Computed values

SevenNet-0 (machine-learned potential) gives SiC (silicon carbide) (P6̄m2) a relative energy vs. the P3m1 polymorph of 1166 meV atom⁻¹.